Compound  Space group  System  Method  Remark  Result  experiment
GaMg  Cmcm  -  DFT-HSE06  doubtful: it includes the strain energy of another functional's geometry  ΔEf -0.16 eV per atom  GaMg (I41/a): formation enthalpy = -21.07 kJ/mol (derived from measured fusion and liquid mixing enthalpies, fusion and mixing calorimetry)
BiRhS2  R-3m  -  PET-OMat-S (machine-learned potential)  -  VRH shear modulus G 17.30 GPa; E_VRH 48.42 GPa; C11 123.9 GPa; C12 64.80 GPa; C13 38.86 GPa; C33 194.7 GPa  -
Sr4Te3Se5  P1  -  rev-vdW-DF2  -  computed energy gap 0.29 eV  -
Mo5W6Nb (0 0 1) surface  Immm  20.1 Å thick layer  r2SCAN+SOC  -  computed energy gap 0.00 eV  -
Zn2Sn4Cd2O7N  Cm  middle one of the dopant pairs  HSE06+D3(BJ)  doubtful: it includes the strain energy of another functional's geometry  pair interaction energy E_int (negative values indicate attraction) -0.843 eV  -
Sr2LuNbO6  P21/c  neutral Sr vacancy, 40-atom cell  r2SCAN+D3(BJ)-ATM  -  total magnetization of the cell 2 μ_B; maximum local spin moment 0.223 μ_B  -
GaCuPdCa (11-20) surface  R3m  8.6 Å thick layer  DFT-HSE06  doubtful  N(E) within ~0.2 eV of EF 0.372 states/eV per atom  -
ZnCoIrZr  F-43m  Mn_Ir, 1 out of 8  DFT-PBEsol  -  N(E) within ~0.4 eV of EF 0.484 states/eV per atom; spin polarization near the Fermi level -19.02 %; total magnetization of the cell 1.575 μ_B; maximum local spin moment 1.723 μ_B  -
Sn3GaRh4Ca2  C222  Bi_Sn (4-fold site), 1 out of 9  DFT (LDA)  -  N(E) within ~0.4 eV of EF 0.511 states/eV per atom  -
Ruddlesden-Popper Ba2ZrO4  I4/mmm  W substituting for Zr, 1 in 5  DFT-r2SCAN  -  total magnetization of the cell 2 μ_B  -
Al8Cd2As7PS2  Pm  -  DFT-r2SCAN  -  avg. distance from P to its 4 NNs 2.405 angstrom; avg. distance from As to its 4 NNs 2.465 angstrom  -
Ga2InP3  Pmn21  neutral In_Ga (site 2 of 2), 24-atom simulation cell  DFT (LDA)  -  computed largest energy gap near the Fermi level 0.862 eV; computed energy gap between occupied and unoccupied states 0.862 eV  -
FrPbCO3F  P-6m2  (11-20) surface, 10.8 Å film  DFT-HSE06  -  ionization potential (IP) 6.13 eV  -
Cu2MoTi5 (1 0 0) surface  I4/mmm  11.1 Å thick layer  r2SCAN+SOC  -  N(E) within ~0.2 eV of EF 1.400 states/eV per atom  -
Mn3BaAs3 (0001) surface  P63/m  10.2 Å thick layer  DFT-PBEsol  -  vacuum work function 3.98 eV  -
Ta3ZrC4  Pmmm  -  DFT-r2SCAN  -  N(E) within ~0.4 eV of EF 0.306 states/eV per atom  -
Ag3Pt (1 0 0) surface  I4/mmm  8.1 Å thick layer  DFT-PBEsol  -  N(E) within ~0.2 eV of EF 0.313 states/eV per atom  -
InNiRuZr (1 1 0) surface  F-43m  4.5 Å thick layer  BEEF-vdW  -  N(E) within ~0.2 eV of EF 0.571 states/eV per atom  -
MoVF6  R-3  -  r2SCAN+rVV10  doubtful: it includes the strain energy of another functional's geometry  ΔEf -2.95 eV per atom  -
CuCo3NbTa  R3m  W_Ta, 1 out of 4  vdW-DF3-opt1  -  N(E) within ~0.4 eV of EF 1.347 states/eV per atom  -
Al3Cu8Ru  P3m1  neutral V_Cu (site 6 of 8), 36-atom simulation cell  HSEsol  -  N(E) within ~0.4 eV of EF 0.297 states/eV per atom  -
AlMgAu4Pd6  Amm2  -  DFT-r2SCAN  -  avg. distance from Mg to its 12 NNs 2.784 angstrom  -
InPt4Hf  P21/m  Fe_Pt (next to 3 Hf, 1 In and 8 Pt), 1 out of 16  DFT-PBEsol  -  N(E) within ~0.4 eV of EF 0.415 states/eV per atom; spin polarization near the Fermi level -29.84 %; total magnetization of the cell 2.94 μ_B; maximum local spin moment 2.666 μ_B  -
Bi2AuY  C2/m  neutral V_Y, 32-atom supercell, elemental reference states  PET-MAD-S 1.6 (machine-learned potential)  -  defect formation energy 2.19 eV  -
CaSbO4  P-1  Cl_O (site 2 of 4), 1 out of 16  PBEsol+D3(BJ)  doubtful  computed largest energy gap near the Fermi level 1.188 eV  -
Ga2AuBa (0 0 1) surface  Cmcm  7.2 Å thick layer  r2SCAN+SOC  -  vacuum work function 2.95 eV  -
Ga6RhSr  P4/mmm  neutral V_Rh, 32-atom simulation cell  DFT-PBEsol  -  N(E) within ~0.4 eV of EF 0.335 states/eV per atom  -
NiAs-type SnIr  -  Sb_Ir, dopant: Sb, 16.7%  r2SCAN+D3(BJ)-ATM  -  N(E) within ~0.4 eV of EF 0.452 states/eV per atom  -
CuHg2GaSe4  I-42m  neutral Cu-on-Ga antisite, 32-atom cell  DFT-r2SCAN  doubtful: the moment doesn't fit the electron count, so bands are partly filled on this k-mesh  total magnetization of the cell 0.592 μ_B; maximum local spin moment 0.066 μ_B  -
MoSTe  P-6m2  neutral V_S, 54-atom simulation cell  DFT-r2SCAN  doubtful: the moment doesn't fit the electron count, so bands are partly filled on this k-mesh  computed largest energy gap near the Fermi level 0.315 eV; computed energy gap between occupied and unoccupied states 0.000 eV  -
CoNiCu2  P2/m  Zn substituting for Cu (next to 2 Co, 6 Cu and 4 Ni), 12.5% Zn  DFT-PBEsol  -  N(E) within ~0.4 eV of EF 0.973 states/eV per atom; spin polarization near the Fermi level -53.30 %; total magnetization of the cell 7.217 μ_B; maximum local spin moment 1.551 μ_B  -
CoPt2  I4/mmm  (100) surface, 6.7 Å film  PBEsol+DMFT  -  computed energy gap 0.00 eV  -